Simulation summary

compound & symmetry & method & result \\
\hline
HfIrPd$_{2}$ intermetallic & P4/mmm & r2SCAN & unscreened intraband plasma energy 4.55 eV; unscreened plasma energy (minimum over polarisation directions) 4.19 eV; lowest volume plasmon energy E$_{p}$ 9.60 eV; solar absorptance of an opaque sample 45 %; luminous transmittance of a 10 nm thick film 15 %; spectral width of the hyperbolic regime 0.00 eV \\
Y2Ir3PtAl4 & P-4m2 & r2SCAN & lightness (L*) 77; redness (a*) 3; b* -4; C* 5 \\
iron palladium telluride Fe$_{2}$Pd$_{8}$Te & C2/m & r2SCAN & bulk modulus K 156 GPa \\
nickel cobalt chromium oxide NiCoCrO$_{4}$ & P4$_{1}$ & r2SCAN+U & m* of holes parallel to the (001) plane 7.3 m0; hole effective mass along [001] 4.8 m0 \\
RbK2(CO3)2 & R-3m & r2SCAN & formation energy from the elements -1.73 eV atom⁻¹ \\
Ti3IrGa2 & C2/c & r2SCAN & Ga 4p PDOS per atom integrated over occupied states 2.5; mean energy of the filled gallium 4p states measured from the Fermi level -3.35 eV \\
AuSn3 & I4/mmm & r2SCAN & mean Bader atomic volume of gold 26.3 Å3; mean Bader atomic volume of tin 25.6 Å3 \\
TaAl intermetallic & Cmcm & r2SCAN & interband part of Im ε(ω) at a photon energy of 3 eV 18; interband part of Im ε(ω) at a photon energy of 5 eV 12 \\
nickel tin selenide Ni$_{6}$SnSe$_{2}$ & I4mm & r2SCAN & average partial charge on nickel by Bader partitioning 0.05 e; average partial charge on tin by Bader partitioning 0.57 e; average partial charge on selenium by Bader partitioning -0.43 e \\
Ta2NbB4 & Immm & r2SCAN & formation energy from the elements -0.84 eV atom⁻¹ \\
La$_{2}$CdO$_{2}$Se$_{2}$ & P4$_{2}$/nmc & r2SCAN & VB1–VB2 splitting 0.00 eV \\
cesium lutetium molybdenum oxide CsLuMo$_{2}$O$_{8}$ & P-3m1 & r2SCAN shifted to the HSE06 gap & n$_{∞}$ 1.78; optical permittivity ε$_{opt}$ 3.17; refractive index at 589 nm 1.82; birefringence in the long-wavelength limit 0.031; birefringence (λ = 589 nm) 0.032; Abbe value 31 \\
CdZnTe2 & I-42d & r2SCAN+rVV10 & density of states effective mass for electrons 0.10 m0; effective density of states at the conduction band edge at room temperature 8.4e+17 cm⁻³; energy difference between the first and second conduction bands 1.10 eV; effective hole mass 0.54 m0; valence band DOS mass 1.2 m0; N$_{v}$ at room temperature 3.1e+19 cm⁻³ \\
Ni$_{3}$Cu intermetallic & R-3m & r2SCAN & net magnetization 0.55 T; spin polarization of the density of states at the Fermi level -70 % \\
CeNiSnH & Pnma & r2SCAN & elastic tensor component C$_{44}$ 52.5 GPa; elastic tensor component C$_{55}$ 41.2 GPa; elastic tensor component C$_{66}$ 53.9 GPa \\
LiFePO$_{4}$ & Pnma & r2SCAN+U & mean Fe spin magnetic moment including the spin polarization it induces 4 μ_B \\
palladium silver telluride Pd$_{8}$AgTe$_{2}$ & C2/m & r2SCAN & interband part of Im ε(ω) at a photon energy of 0.5 eV 95; interband part of Im ε(ω) at a photon energy of 0.75 eV 54; interband part of Im ε(ω) at a photon energy of 1 eV 39; interband part of Im ε(ω) at a photon energy of 1.25 eV 34; interband part of Im ε(ω) at a photon energy of 1.5 eV 27; interband part of Im ε(ω) at a photon energy of 2 eV 20 \\
strontium aluminum arsenide Sr$_{3}$AlAs$_{3}$ & Pnma & r2SCAN+rVV10 & formation energy from the elements -1.26 eV atom⁻¹ \\
C14 TiCr$_{2}$ & P6$_{3}$/mmc & r2SCAN & formation energy from the elements 0.10 eV atom⁻¹ \\
gallium iridium selenide GaIrSe$_{3}$ & Pnma & HSE06 & calculated energy band gap 2.35 eV \\
MgTiRh$_{2}$ intermetallic & P4/mmm & r2SCAN & intraband plasma frequency 2.79 eV; rms electron group velocity at E$_{F}$ 4.48 ×10⁵ m/s; electrical resistivity times electron MFP 32.4 ×10⁻¹⁶ Ω m²; minimum plasma frequency 2.16 eV; largest principal plasma frequency 3.06 eV; product of bulk resistivity and mean free path (ρ$_{0λ}$) along the optimal axis 27.1 ×10⁻¹⁶ Ω m² \\
Mg$_{2}$Au$_{3}$Sn intermetallic & P4/mmm & r2SCAN & spectral width of the hyperbolic regime 0.00 eV; mean imaginary dielectric constant ε₂ due to interband transitions at wavelengths of 800 to 2500 nm 66 \\
ε-Ag2V4O11 & C2/m & r2SCAN & shear modulus G 34.2 GPa; E-modulus 91.0 GPa; Poisson's ratio σ 0.33; ρ 4.86 g/cc; K 74.4 GPa; universal anisotropy factor A$_{U}$ 1.8 \\
La4InGe3 & Pmm2 & r2SCAN & DOS at E$_{F}$ 0.57 per eV per atom \\